Relaxed structures from a DFT study of these cases:
- O on C's site with added H near the interface of SiO2 on 4H-SiC(11-20)
- O on C's site near the interface of SiO2 on 4H-SiC(11-20)

They can include metastable forms and reference structures, such as a clean host or a free molecule. Learned potentials proposed many of the starting structures, and made any amorphous part.

A periodic cell (C79H5O58Si106, charge +1), relaxed in r2SCAN:
248
Lattice="10.6618 0 0 0 10.0772 0 0.455 0.5969 26.1351" pbc="T T T"
C 8.11 2.128 0.517
Si 2.809 0.172 0.611
C 2.828 2.093 0.585
C 6.426 9.533 0.608
Si 8.126 0.227 0.702
Si 4.577 5.203 0.711
C 4.557 7.093 0.654
C 10.054 7.237 0.733
Si 6.349 7.638 0.654
C 1.09 9.529 0.747
Si 1.026 2.651 0.767
Si 6.337 2.739 0.76
C 0.939 4.547 0.775
C 6.343 4.611 0.81
Si 9.927 5.368 0.776
Si 1.179 7.685 0.879
Si 9.027 2.746 2.127
Si 0.131 0.189 2.214
Si 5.454 0.167 2.151
Si 3.704 2.686 2.178
C 3.69 4.57 2.237
C 7.276 7.124 2.217
Si 3.724 7.73 2.241
Si 9.052 7.788 2.223
C 3.68 9.633 2.189
C 9.02 9.675 2.222
C 0.125 2.073 2.261
C 5.468 2.055 2.254
C 9.033 4.637 2.264
Si 1.917 5.181 2.282
Si 7.255 5.24 2.299
C 1.988 7.051 2.367
Si 2.807 0.186 3.737
Si 8.133 0.214 3.748
C 2.8 2.078 3.738
C 8.139 2.107 3.717
C 6.363 9.634 3.719
Si 1.018 2.699 3.788
Si 6.357 2.7 3.774
C 1.023 4.58 3.817
C 6.355 4.59 3.811
Si 4.583 5.218 3.776
Si 9.916 5.231 3.799
C 4.617 7.117 3.773
C 9.921 7.133 3.78
Si 1.042 7.738 3.815
Si 6.385 7.75 3.754
C 1.034 9.628 3.759
Si 0.139 0.188 5.298
Si 5.471 0.187 5.273
C 0.134 2.079 5.325
C 5.469 2.079 5.313
Si 3.691 2.703 5.285
Si 9.022 2.713 5.284
C 3.693 4.593 5.321
C 9.024 4.6 5.331
Si 1.918 5.222 5.334
Si 7.248 5.227 5.329
C 1.929 7.118 5.347
C 7.26 7.124 5.307
Si 3.706 7.744 5.3
Si 9.031 7.754 5.307
C 3.696 9.632 5.286
C 9.02 9.645 5.296
Si 2.805 0.189 6.821
Si 8.135 0.194 6.83
C 2.801 2.084 6.834
C 8.131 2.088 6.837
Si 6.354 2.707 6.847
C 4.595 7.12 6.844
Si 6.37 7.75 6.832
C 1.028 9.637 6.847
C 6.359 9.637 6.827
Si 1.022 2.707 6.857
C 1.027 4.595 6.876
C 6.357 4.596 6.869
Si 4.584 5.225 6.855
Si 9.914 5.23 6.858
C 9.922 7.127 6.854
Si 1.036 7.749 6.86
Si 5.468 0.193 8.363
Si 10.796 0.193 8.381
C 5.462 2.087 8.395
C 10.791 2.087 8.407
Si 3.684 2.712 8.369
Si 9.016 2.712 8.38
C 3.692 4.6 8.409
C 9.023 4.601 8.399
Si 1.914 5.226 8.407
Si 7.249 5.229 8.393
C 1.928 7.123 8.402
C 7.264 7.125 8.377
Si 3.7 7.746 8.361
Si 9.04 7.753 8.381
C 3.692 9.634 8.368
C 9.022 9.64 8.379
C 2.78 2.085 9.896
C 8.123 2.089 9.928
Si 1.008 2.714 9.949
Si 6.348 2.711 9.933
C 6.356 4.601 9.942
Si 9.909 5.23 9.931
C 4.609 7.115 9.912
C 9.938 7.126 9.932
Si 1.052 7.752 9.93
Si 6.384 7.757 9.892
C 1.021 9.64 9.929
C 6.356 9.641 9.912
Si 2.785 10.286 9.882
Si 8.136 10.272 9.912
C 1.024 4.604 9.96
Si 4.583 5.211 9.951
Si 3.711 7.84 11.33
Si 3.656 2.657 11.436
C 7.272 7.129 11.438
C 3.68 9.672 11.418
Si 5.465 10.295 11.438
C 5.447 2.091 11.483
C 10.773 2.097 11.518
Si 9.003 2.72 11.463
C 3.679 4.538 11.486
C 9.012 4.606 11.472
Si 1.93 5.215 11.496
Si 7.223 5.226 11.478
C 1.993 7.123 11.486
Si 9.067 7.758 11.46
C 9.018 9.645 11.456
Si 10.792 10.274 11.47
O 4.774 7.592 12.735
C 2.734 2.015 12.932
Si 6.488 7.875 12.913
C 8.092 2.09 13.003
C 6.309 4.592 13.043
Si 9.937 5.24 12.986
C 9.959 7.124 13.007
Si 1.077 7.744 13.018
C 1 9.618 13.011
C 6.363 9.707 12.979
Si 2.755 10.23 12.973
Si 8.13 10.284 12.993
Si 1.018 2.725 13.072
Si 6.322 2.677 13.057
C 1.072 4.622 13.067
Si 4.459 4.828 13.155
H 3.893 6.118 13.515
Si 3.859 7.658 14.309
C 3.744 9.488 14.442
Si 3.517 2.415 14.541
Si 8.976 2.754 14.46
C 9.004 4.632 14.49
Si 7.244 5.3 14.502
C 2.092 7.17 14.512
C 7.24 7.169 14.456
Si 9.019 7.72 14.524
C 9.001 9.576 14.481
Si 10.719 10.224 14.529
C 5.358 2.001 14.602
C 10.72 2.05 14.604
Si 1.963 5.27 14.646
Si 5.473 10.204 14.578
C 3.616 4.259 14.748
H 8.508 9.954 15.385
O 4.797 7.182 15.561
H 2.851 1.722 15.656
O 6.379 4.987 15.847
O 3.136 9.391 15.791
O 6.182 9.428 15.84
O 5.513 2.617 15.926
O 0.9 5.095 15.854
Si 9.957 5.335 15.943
O 9.643 6.948 15.869
O 0.623 9.457 15.854
O 8.443 2.344 15.969
O 0.328 2.458 16.011
Si 6.294 7.789 15.953
Si 1.825 8.372 15.96
Si 4.973 4.184 16.06
Si 9.662 2.815 16.966
O 9.547 4.436 17.236
O 1.68 7.56 17.331
O 6.898 7.429 17.411
O 4.37 4.584 17.481
O 9.659 2.067 18.355
Si 1.736 7.75 18.942
Si 7.151 8.069 18.912
O 8.602 8.804 18.945
Si 4.568 4.253 19.047
O 5.855 9.018 19.123
O 3.311 8.015 19.195
O 3.99 2.795 19.326
O 0.619 8.864 19.318
O 6.141 4.28 19.377
O 3.724 10.41 19.617
O 1.416 6.43 19.827
Si 4.41 8.996 19.85
Si 9.31 2.077 19.935
O 3.779 5.316 19.941
Si 9.826 9.154 19.98
O 7.177 7.032 20.142
O 7.762 2.408 20.199
Si 3.299 1.708 20.27
O 1.706 1.945 20.266
O 9.683 0.609 20.436
Si 6.883 3.663 20.683
O 10.169 3.164 20.755
Si 2.472 5.679 20.816
Si 0.996 2.943 21.323
O 1.758 4.364 21.402
O 7.746 4.837 21.359
O 9.722 8.357 21.372
O 4.604 8.614 21.403
Si 7.17 6.322 21.603
O 3.713 1.74 21.826
O 5.785 3.232 21.762
O 3.006 6.602 22.04
O 5.651 6.328 22.177
Si 4.409 7.347 22.392
Si 4.996 2.184 22.683
O 8.1 6.997 22.74
O 1.02 2.276 22.807
Si 8.994 8.34 22.811
O 5.912 0.908 22.984
O 8.014 9.582 23.116
Si 7.209 0.659 23.915
O 8.083 2.031 23.922
O 4.419 7.894 23.908
O 10.05 3.778 24.043
O 10.141 8.277 23.959
O 4.537 2.885 24.051
Si 0.864 3.131 24.169
O 2.229 4.022 24.341
O 7.597 4.569 24.431
Si 8.65 3.311 24.736
Si 3.644 3.672 25.122
Si 3.97 8.361 25.374
Si 10.31 8.987 25.394
O 6.486 10.473 25.374
O 4.325 5.102 25.528
Si 7.775 5.805 25.497
O 7.457 7.43 25.462
O 0.976 9.964 25.52
O 3.88 10.001 25.476
O 9.157 10.123 25.518
O 0.761 2.46 25.645
H 6.02 2.889 25.736
O 9.385 5.66 25.676
O 2.482 7.753 25.702
H 1.922 5.539 26.04

A periodic cell (C79H5O58Si106, charge +3), relaxed in r2SCAN:
248
Lattice="10.6618 0 0 0 10.0772 0 0.455 0.5969 26.1351" pbc="T T T"
C 8.1 2.125 0.512
Si 2.799 0.173 0.607
C 2.82 2.092 0.579
Si 6.337 7.636 0.646
C 6.415 9.53 0.601
Si 8.114 0.225 0.695
Si 4.567 5.201 0.701
C 4.546 7.091 0.652
C 10.046 7.235 0.737
Si 1.017 2.648 0.754
Si 6.326 2.736 0.75
C 0.929 4.544 0.769
C 6.331 4.607 0.803
Si 9.917 5.367 0.765
C 1.083 9.528 0.75
Si 1.171 7.684 0.874
Si 5.441 0.164 2.14
Si 9.016 2.743 2.113
Si 0.118 0.188 2.206
Si 3.694 2.683 2.167
C 3.679 4.566 2.233
C 7.262 7.12 2.217
Si 3.712 7.727 2.233
Si 9.038 7.785 2.216
C 3.669 9.63 2.19
C 9.007 9.672 2.221
C 0.114 2.071 2.255
C 5.456 2.051 2.25
C 9.021 4.633 2.259
Si 1.906 5.177 2.27
Si 7.243 5.236 2.288
C 1.977 7.046 2.367
Si 2.792 0.182 3.726
Si 8.118 0.21 3.737
C 2.788 2.073 3.737
C 8.127 2.102 3.715
Si 6.37 7.746 3.745
C 6.349 9.629 3.719
Si 1.006 2.695 3.775
Si 6.345 2.696 3.762
C 1.009 4.575 3.813
C 6.341 4.585 3.807
Si 4.571 5.212 3.763
Si 9.902 5.226 3.786
C 4.603 7.112 3.774
C 9.905 7.128 3.781
Si 1.024 7.734 3.801
C 1.019 9.623 3.759
Si 0.121 0.183 5.282
Si 5.455 0.181 5.261
C 0.12 2.073 5.323
C 5.455 2.072 5.314
Si 3.678 2.697 5.272
Si 9.008 2.707 5.27
C 3.678 4.587 5.318
C 9.009 4.592 5.328
Si 1.904 5.216 5.318
Si 7.234 5.22 5.315
C 1.911 7.111 5.345
C 7.241 7.117 5.312
Si 3.686 7.739 5.284
Si 9.01 7.748 5.294
C 3.68 9.626 5.289
C 9.003 9.638 5.296
Si 2.784 0.186 6.806
Si 8.116 0.187 6.817
C 2.787 2.077 6.838
C 8.118 2.079 6.837
Si 1.008 2.7 6.841
Si 6.342 2.698 6.835
Si 4.571 5.213 6.837
Si 9.898 5.22 6.842
C 4.574 7.11 6.847
Si 1.007 7.743 6.836
Si 6.349 7.742 6.825
C 1.009 9.63 6.846
C 6.339 9.627 6.832
C 1.012 4.588 6.872
C 6.343 4.587 6.869
C 9.897 7.117 6.855
Si 3.664 7.748 8.326
Si 10.771 0.192 8.358
C 5.45 2.074 8.4
C 10.78 2.08 8.409
Si 3.676 2.699 8.359
Si 9.001 2.7 8.367
C 3.679 4.588 8.405
C 9.01 4.588 8.397
Si 1.901 5.212 8.386
Si 7.235 5.214 8.381
C 1.899 7.113 8.398
C 7.228 7.112 8.395
Si 9 7.743 8.361
C 3.671 9.629 8.379
C 8.999 9.629 8.382
Si 5.453 10.261 8.355
C 2.783 2.088 9.925
C 8.111 2.073 9.932
Si 0.997 2.702 9.939
Si 6.336 2.689 9.928
C 6.347 4.583 9.947
Si 4.576 5.196 9.924
Si 9.897 5.206 9.914
C 4.578 7.097 9.925
C 9.884 7.108 9.932
Si 6.354 7.748 9.905
Si 0.973 7.755 9.868
C 0.996 9.637 9.928
C 6.333 9.625 9.925
Si 2.763 10.285 9.873
Si 8.113 10.26 9.901
C 1.02 4.59 9.955
Si 3.535 7.843 11.175
Si 9.002 7.744 11.443
Si 5.455 10.255 11.449
Si 10.759 10.281 11.449
C 5.441 2.066 11.505
C 10.765 2.087 11.522
Si 3.668 2.678 11.459
Si 8.989 2.69 11.462
C 3.703 4.61 11.513
C 9.022 4.58 11.469
Si 1.912 5.193 11.479
Si 7.244 5.191 11.464
C 1.895 7.111 11.474
C 7.213 7.094 11.476
C 3.67 9.621 11.467
C 8.99 9.623 11.463
Si 0.893 7.811 12.882
C 2.738 2.021 12.95
C 8.08 2.043 13.015
C 6.382 4.578 13.047
Si 9.934 5.206 12.981
C 9.898 7.099 13.007
Si 6.476 7.751 13.018
C 0.984 9.629 13.014
C 6.289 9.599 13.007
Si 2.759 10.225 12.999
Si 8.093 10.226 13.001
Si 1.008 2.71 13.071
Si 6.333 2.672 13.058
C 1.079 4.615 13.059
Si 4.611 5.046 13.075
O 4.743 6.951 13.195
H 2.49 7.381 13.517
Si 3.579 2.555 14.484
Si 8.972 2.727 14.473
C 9.049 4.609 14.501
Si 7.307 5.276 14.541
C 7.277 7.146 14.548
C 3.774 9.474 14.464
C 8.993 9.555 14.495
Si 10.689 10.242 14.525
C 5.369 2.018 14.596
C 10.72 2.046 14.604
C 3.746 4.472 14.635
Si 2 5.23 14.609
C 2.175 7.132 14.552
Si 3.974 7.67 14.636
Si 9.034 7.703 14.57
Si 5.492 10.215 14.616
H 8.509 9.942 15.401
H 2.873 2.063 15.682
O 0.984 5.07 15.846
O 3.167 9.359 15.829
O 0.632 9.496 15.843
O 5.478 2.65 15.912
O 6.455 4.966 15.885
O 9.753 6.925 15.852
O 4.867 7.209 15.88
O 6.227 9.45 15.865
O 8.45 2.333 15.982
O 0.335 2.439 16.002
Si 10.03 5.302 15.953
Si 1.803 8.422 16.012
Si 5.018 4.239 16.076
Si 6.405 7.821 16.081
Si 9.677 2.787 16.99
O 9.607 4.416 17.237
O 1.662 7.547 17.317
O 4.362 4.602 17.468
O 7.092 7.457 17.469
O 9.672 2.031 18.364
Si 1.754 7.756 18.96
Si 7.225 8.107 18.993
O 8.643 8.887 19.009
Si 4.576 4.264 19.052
O 3.327 8.052 19.13
O 5.877 8.994 19.098
O 3.949 2.828 19.31
O 6.156 4.255 19.347
O 0.648 8.88 19.317
O 3.786 10.435 19.587
O 1.448 6.432 19.827
Si 4.433 9.004 19.833
O 3.822 5.364 19.924
Si 9.34 2.088 19.961
Si 9.881 9.193 20.039
O 7.787 2.405 20.197
O 7.239 7.058 20.194
Si 3.307 1.709 20.261
O 1.709 1.914 20.257
O 9.758 0.646 20.499
O 10.205 3.208 20.722
Si 6.89 3.654 20.674
Si 2.509 5.677 20.82
Si 1.021 2.938 21.31
O 1.822 4.34 21.371
O 7.748 4.827 21.354
O 9.767 8.36 21.4
O 4.607 8.603 21.378
Si 7.199 6.312 21.641
O 5.778 3.223 21.735
O 3.715 1.734 21.815
O 3.026 6.599 22.044
O 5.676 6.339 22.195
Si 4.426 7.352 22.395
Si 4.998 2.179 22.675
O 1.017 2.281 22.794
O 8.147 6.969 22.767
Si 9.014 8.331 22.831
O 5.915 0.902 22.971
O 8.014 9.562 23.116
Si 7.208 0.647 23.908
O 8.081 2.02 23.916
O 4.423 7.913 23.902
O 4.538 2.887 24.039
O 10.041 3.776 24.035
O 10.159 8.271 23.973
Si 0.855 3.129 24.16
O 2.221 4.019 24.335
O 7.585 4.561 24.426
Si 8.643 3.305 24.725
Si 3.638 3.67 25.108
Si 3.962 8.366 25.369
Si 10.308 8.989 25.401
O 6.479 10.466 25.367
O 4.315 5.1 25.522
Si 7.766 5.801 25.486
O 7.447 7.426 25.459
O 0.973 9.965 25.527
O 3.874 10.004 25.477
O 9.15 10.12 25.518
O 0.75 2.457 25.637
H 6.006 2.878 25.733
O 9.374 5.657 25.67
O 2.476 7.752 25.7
H 1.911 5.536 26.033

A periodic cell (C79H5O58Si106, charge +3), relaxed in r2SCAN:
248
Lattice="10.6618 0 0 0 10.0772 0 0.455 0.5969 26.1351" pbc="T T T"
C 8.103 2.125 0.513
Si 2.802 0.173 0.605
C 2.824 2.092 0.579
Si 6.341 7.637 0.645
C 6.418 9.531 0.602
Si 8.118 0.226 0.694
Si 6.331 2.737 0.75
Si 4.571 5.202 0.701
C 4.551 7.091 0.655
C 10.049 7.235 0.735
C 1.086 9.528 0.747
Si 1.021 2.648 0.754
C 0.933 4.544 0.77
C 6.335 4.608 0.804
Si 9.921 5.367 0.764
Si 1.174 7.684 0.873
Si 5.446 0.164 2.14
Si 9.021 2.743 2.112
Si 0.122 0.188 2.204
Si 3.699 2.683 2.165
C 3.684 4.566 2.234
C 7.268 7.121 2.217
Si 3.716 7.727 2.232
Si 9.043 7.786 2.214
C 3.674 9.63 2.189
C 9.012 9.672 2.221
C 0.119 2.071 2.256
C 5.462 2.051 2.251
C 9.026 4.633 2.259
Si 1.911 5.178 2.269
Si 7.248 5.237 2.287
C 1.981 7.047 2.366
Si 2.798 0.181 3.723
Si 8.125 0.21 3.737
C 2.793 2.073 3.736
C 8.134 2.102 3.716
Si 6.377 7.746 3.745
C 6.355 9.629 3.719
Si 1.012 2.695 3.774
Si 6.353 2.696 3.761
C 1.015 4.576 3.813
C 6.348 4.585 3.808
Si 4.578 5.212 3.762
Si 9.909 5.227 3.785
C 4.609 7.111 3.774
C 9.912 7.128 3.781
Si 1.031 7.734 3.802
C 1.025 9.623 3.758
Si 0.129 0.184 5.282
Si 5.463 0.179 5.26
C 0.128 2.073 5.324
C 5.463 2.071 5.313
Si 3.686 2.696 5.267
Si 9.017 2.707 5.269
C 3.685 4.585 5.319
C 9.017 4.593 5.329
Si 1.911 5.217 5.317
Si 7.242 5.22 5.314
C 1.918 7.112 5.346
C 7.249 7.116 5.312
Si 3.693 7.737 5.284
Si 9.019 7.748 5.295
C 3.688 9.624 5.287
C 9.011 9.638 5.297
Si 2.792 0.183 6.8
Si 8.125 0.186 6.818
C 2.795 2.076 6.834
C 8.127 2.079 6.838
Si 1.016 2.703 6.842
Si 6.354 2.697 6.83
Si 4.58 5.211 6.834
Si 9.906 5.223 6.842
C 4.583 7.105 6.848
Si 1.017 7.744 6.841
Si 6.359 7.739 6.825
C 1.017 9.632 6.847
C 6.349 9.625 6.831
C 1.021 4.59 6.874
C 6.352 4.585 6.869
C 9.907 7.119 6.857
Si 3.693 2.697 8.341
Si 3.676 7.737 8.332
Si 10.777 0.195 8.359
C 5.46 2.071 8.399
C 10.79 2.087 8.411
Si 9.011 2.704 8.367
C 3.684 4.583 8.409
C 9.019 4.59 8.399
Si 1.906 5.219 8.387
Si 7.246 5.215 8.379
C 1.907 7.118 8.405
C 7.241 7.11 8.393
Si 9.015 7.744 8.369
C 3.685 9.618 8.368
C 9.009 9.631 8.382
Si 5.466 10.255 8.353
Si 2.752 10.232 9.844
C 2.775 2.052 9.884
C 8.123 2.076 9.933
Si 6.356 2.693 9.914
Si 4.596 5.207 9.906
Si 9.903 5.216 9.918
C 4.593 7.107 9.932
C 9.897 7.113 9.936
Si 6.378 7.743 9.907
Si 0.985 7.761 9.889
C 0.992 9.64 9.927
C 6.353 9.62 9.919
Si 8.135 10.26 9.908
Si 0.991 2.71 9.95
C 1.036 4.599 9.96
C 6.355 4.582 9.952
Si 3.564 7.83 11.226
Si 3.688 2.248 11.413
C 5.481 2.044 11.5
C 10.773 2.091 11.524
Si 8.997 2.702 11.467
C 9.032 4.591 11.473
C 3.7 4.832 11.545
Si 7.26 5.208 11.468
Si 1.868 5.294 11.48
C 7.241 7.108 11.477
C 1.896 7.166 11.469
Si 9.05 7.749 11.475
C 3.683 9.639 11.473
C 9.002 9.632 11.471
Si 5.501 10.216 11.453
Si 10.775 10.272 11.474
H 3.412 3.844 11.952
C 2.738 2.014 12.948
C 8.082 2.061 13.016
C 6.383 4.604 13.045
Si 9.943 5.236 12.991
C 9.954 7.122 13.023
Si 1.053 7.769 13.034
Si 6.501 7.771 13.016
C 0.987 9.631 13.024
C 6.305 9.612 13.018
Si 2.736 10.208 13.035
Si 8.11 10.24 13.013
Si 1.002 2.734 13.068
Si 6.338 2.696 13.075
C 1.09 4.634 13.052
Si 4.644 5.173 13.117
O 4.731 7.021 13.105
Si 3.59 2.599 14.472
Si 8.982 2.739 14.475
C 9.053 4.617 14.503
Si 7.319 5.291 14.546
C 2.097 7.188 14.517
C 7.282 7.156 14.542
Si 3.844 7.707 14.541
C 3.755 9.518 14.473
C 9 9.567 14.504
Si 10.706 10.241 14.54
C 5.367 2.04 14.596
C 10.732 2.053 14.607
C 3.746 4.521 14.618
Si 1.986 5.316 14.613
Si 9.052 7.71 14.569
Si 5.476 10.227 14.623
H 8.512 9.947 15.412
H 2.845 2.113 15.647
O 4.817 7.209 15.738
O 0.974 5.049 15.838
O 3.148 9.328 15.826
O 5.451 2.676 15.913
O 6.454 4.981 15.883
O 9.737 6.927 15.871
O 0.631 9.49 15.86
O 6.2 9.451 15.863
O 8.453 2.338 15.979
O 0.337 2.44 16.007
Si 10.029 5.308 15.962
Si 6.34 7.812 16.045
Si 1.771 8.361 16.009
Si 5.007 4.275 16.073
Si 9.68 2.789 16.992
O 9.601 4.416 17.242
O 1.636 7.544 17.358
O 4.343 4.63 17.462
O 6.992 7.447 17.456
O 9.679 2.031 18.364
Si 4.544 4.281 19.047
Si 1.723 7.771 18.985
Si 7.181 8.101 18.973
O 8.612 8.863 18.98
O 5.851 9.01 19.111
O 3.299 8.056 19.168
O 3.937 2.833 19.295
O 6.122 4.288 19.349
O 0.618 8.901 19.331
O 3.762 10.442 19.6
Si 4.409 9.012 19.85
O 3.77 5.362 19.924
O 1.407 6.456 19.866
Si 9.314 2.089 19.953
Si 9.836 9.188 20.025
O 7.761 2.427 20.154
O 7.206 7.059 20.184
Si 3.29 1.725 20.258
O 1.692 1.933 20.257
O 9.691 0.637 20.493
O 10.175 3.195 20.739
Si 6.873 3.671 20.658
Si 2.472 5.686 20.836
Si 0.997 2.942 21.318
O 7.739 4.835 21.343
O 1.78 4.353 21.392
O 9.727 8.357 21.39
O 4.594 8.612 21.395
Si 7.18 6.317 21.631
O 5.777 3.228 21.73
O 3.703 1.76 21.812
O 3.012 6.599 22.06
O 5.657 6.332 22.186
Si 4.415 7.35 22.398
Si 4.992 2.189 22.669
O 1.009 2.274 22.799
O 8.12 6.972 22.767
Si 8.994 8.33 22.828
O 5.903 0.909 22.972
O 7.998 9.563 23.124
Si 7.196 0.652 23.907
O 8.076 2.021 23.917
O 4.429 7.905 23.909
O 4.542 2.896 24.038
O 10.042 3.775 24.039
O 10.147 8.272 23.966
Si 0.854 3.125 24.162
O 2.22 4.016 24.338
O 7.586 4.561 24.427
Si 8.642 3.304 24.723
Si 3.639 3.673 25.107
Si 3.966 8.364 25.37
Si 10.309 8.988 25.394
O 6.476 10.471 25.371
O 4.314 5.103 25.525
Si 7.769 5.802 25.485
O 7.451 7.428 25.46
O 0.976 9.961 25.523
O 3.876 10.002 25.477
O 9.155 10.121 25.519
O 0.752 2.455 25.641
H 6.008 2.88 25.734
O 9.377 5.658 25.67
O 2.48 7.75 25.701
H 1.916 5.536 26.033

A periodic cell (C79H5O58Si106, net moment 1 μB), relaxed in r2SCAN:
248
Lattice="10.6618 0 0 0 10.0772 0 0.455 0.5969 26.1351" pbc="T T T"
C 8.1 2.123 0.517
Si 2.8 0.165 0.615
C 2.819 2.088 0.584
C 6.416 9.528 0.611
Si 8.117 0.221 0.707
Si 4.567 5.198 0.715
C 4.548 7.087 0.655
C 10.045 7.231 0.733
Si 6.34 7.633 0.659
C 1.081 9.524 0.749
Si 1.016 2.645 0.769
Si 6.326 2.734 0.765
C 0.929 4.541 0.774
C 6.333 4.606 0.811
Si 9.917 5.362 0.78
Si 1.17 7.68 0.882
Si 9.016 2.74 2.133
Si 0.122 0.182 2.219
Si 5.444 0.16 2.157
Si 3.693 2.679 2.183
C 3.68 4.563 2.236
C 7.266 7.118 2.217
Si 3.715 7.723 2.246
Si 9.042 7.782 2.228
C 3.671 9.627 2.188
C 9.01 9.669 2.223
C 5.457 2.049 2.254
C 0.115 2.066 2.259
C 9.023 4.631 2.264
Si 1.907 5.174 2.284
Si 7.244 5.234 2.305
C 1.978 7.044 2.365
Si 2.797 0.177 3.741
C 2.789 2.07 3.735
C 8.128 2.099 3.716
C 6.353 9.627 3.72
Si 8.123 0.206 3.753
Si 1.008 2.691 3.791
Si 6.346 2.693 3.78
C 1.012 4.573 3.814
C 6.344 4.583 3.81
Si 4.572 5.211 3.78
Si 9.905 5.224 3.803
C 4.607 7.11 3.771
C 9.91 7.126 3.779
Si 1.032 7.731 3.818
Si 6.374 7.743 3.761
C 1.023 9.62 3.758
Si 0.13 0.178 5.304
Si 5.459 0.178 5.282
C 0.122 2.068 5.321
C 5.458 2.072 5.313
Si 3.68 2.695 5.289
Si 9.011 2.705 5.289
C 3.682 4.585 5.316
C 9.012 4.592 5.328
Si 1.907 5.214 5.336
Si 7.236 5.221 5.334
C 1.917 7.11 5.342
C 7.247 7.117 5.308
Si 3.695 7.734 5.308
Si 9.018 7.746 5.313
C 3.684 9.623 5.282
C 9.01 9.637 5.295
Si 2.8 0.18 6.827
Si 8.124 0.184 6.836
C 2.79 2.075 6.827
C 8.12 2.079 6.835
C 4.577 7.114 6.844
Si 6.35 7.741 6.842
C 1.018 9.627 6.847
C 6.35 9.629 6.827
Si 1.012 2.696 6.857
Si 6.343 2.701 6.853
C 1.015 4.582 6.868
C 6.346 4.59 6.867
Si 4.57 5.222 6.856
Si 9.904 5.222 6.86
C 9.908 7.119 6.85
Si 1.024 7.737 6.862
C 5.456 2.08 8.397
C 10.78 2.079 8.4
Si 3.671 2.694 8.373
Si 9.008 2.705 8.382
C 3.681 4.584 8.396
C 9.012 4.593 8.394
Si 1.903 5.214 8.402
Si 7.239 5.224 8.396
C 1.908 7.102 8.386
C 7.248 7.119 8.38
Si 3.675 7.747 8.392
Si 9.023 7.745 8.385
C 3.694 9.632 8.356
C 9.009 9.633 8.377
Si 5.459 10.263 8.369
Si 10.783 10.264 8.387
C 2.767 2.049 9.885
C 8.121 2.083 9.929
Si 1.006 2.699 9.945
Si 6.345 2.703 9.939
C 1.01 4.588 9.947
C 6.356 4.589 9.941
Si 4.579 5.191 9.941
Si 9.9 5.232 9.927
C 4.624 7.08 9.902
C 9.921 7.125 9.922
Si 6.374 7.747 9.911
Si 1.056 7.755 9.923
C 0.996 9.641 9.929
C 6.347 9.634 9.92
Si 2.781 10.227 9.892
Si 8.13 10.264 9.919
Si 3.533 7.899 11.116
Si 3.648 2.634 11.415
C 3.665 4.494 11.434
C 5.447 2.085 11.485
C 10.77 2.098 11.52
Si 9.002 2.723 11.464
C 9.008 4.609 11.47
Si 1.923 5.198 11.481
Si 7.217 5.237 11.479
C 1.92 7.09 11.479
C 7.271 7.136 11.453
Si 9.062 7.759 11.461
C 9.015 9.647 11.462
C 3.692 9.687 11.462
Si 5.467 10.285 11.463
Si 10.787 10.275 11.47
C 2.734 2.024 12.932
O 4.855 7.527 12.898
C 8.087 2.104 13.005
C 6.288 4.624 13.039
Si 9.942 5.248 12.982
C 9.959 7.13 13.013
Si 1.079 7.745 13.019
Si 6.494 7.874 12.951
C 1.005 9.622 13.01
C 6.377 9.713 12.995
Si 2.764 10.24 12.996
Si 8.131 10.29 12.998
Si 1.021 2.732 13.071
Si 6.312 2.701 13.054
C 1.078 4.624 13.063
Si 4.415 4.884 13.097
H 3.605 6.091 13.236
Si 3.895 7.703 14.295
Si 3.53 2.45 14.525
Si 8.977 2.764 14.456
C 9.009 4.641 14.488
Si 7.246 5.319 14.499
C 2.121 7.197 14.511
C 7.273 7.183 14.488
Si 9.034 7.73 14.536
C 3.746 9.523 14.471
C 9.012 9.587 14.486
Si 10.726 10.23 14.526
C 5.364 2.02 14.602
C 10.721 2.055 14.601
Si 1.993 5.299 14.626
Si 5.479 10.223 14.584
C 3.643 4.299 14.728
H 8.52 9.966 15.391
O 4.791 7.196 15.582
H 2.859 1.784 15.655
O 0.923 5.101 15.834
O 3.143 9.42 15.825
O 6.186 9.441 15.85
O 5.52 2.639 15.927
O 6.394 5.001 15.855
Si 9.982 5.345 15.93
O 9.681 6.958 15.877
O 0.632 9.471 15.857
O 8.448 2.359 15.972
O 0.336 2.461 16.01
Si 4.982 4.208 16.04
Si 6.293 7.798 15.954
Si 1.841 8.391 15.955
Si 9.674 2.828 16.956
O 9.576 4.448 17.232
O 1.685 7.578 17.333
O 6.89 7.445 17.425
O 4.375 4.596 17.471
O 9.661 2.083 18.352
Si 1.737 7.76 18.936
Si 7.148 8.087 18.912
Si 4.569 4.259 19.029
O 8.6 8.824 18.954
O 5.855 9.041 19.143
O 3.313 8.012 19.213
O 4.008 2.793 19.314
O 0.623 8.876 19.329
O 6.138 4.295 19.383
O 3.702 10.411 19.623
O 1.41 6.439 19.824
Si 9.311 2.091 19.926
O 3.767 5.305 19.935
Si 4.406 9.005 19.856
Si 9.828 9.17 19.982
O 7.178 7.05 20.145
O 7.762 2.419 20.198
Si 3.299 1.721 20.26
O 1.709 1.974 20.258
O 9.689 0.626 20.437
Si 6.882 3.674 20.682
O 10.165 3.179 20.754
Si 2.467 5.688 20.809
Si 0.992 2.959 21.321
O 1.746 4.384 21.412
O 7.746 4.849 21.357
O 9.721 8.374 21.375
O 4.6 8.63 21.413
Si 7.168 6.333 21.599
O 3.714 1.755 21.818
O 5.794 3.24 21.771
O 3.006 6.61 22.032
O 5.649 6.337 22.174
Si 4.407 7.356 22.392
Si 4.995 2.192 22.682
O 8.099 7.003 22.738
O 1.016 2.283 22.802
Si 8.989 8.348 22.811
O 5.905 0.911 22.985
O 8.005 9.586 23.117
Si 7.2 0.66 23.92
O 8.075 2.032 23.923
O 4.412 7.892 23.911
O 10.041 3.775 24.044
O 10.134 8.279 23.96
O 4.527 2.885 24.05
Si 0.857 3.131 24.169
O 2.222 4.022 24.34
O 7.59 4.567 24.432
Si 8.643 3.309 24.743
Si 3.635 3.669 25.126
Si 3.961 8.357 25.379
Si 10.3 8.984 25.399
O 6.477 10.47 25.375
O 4.317 5.099 25.527
Si 7.765 5.801 25.502
O 7.448 7.425 25.462
O 0.966 9.961 25.52
O 3.87 9.997 25.475
O 9.146 10.12 25.518
O 0.754 2.456 25.641
H 6.012 2.888 25.737
O 9.376 5.656 25.676
O 2.472 7.75 25.699
H 1.911 5.535 26.039
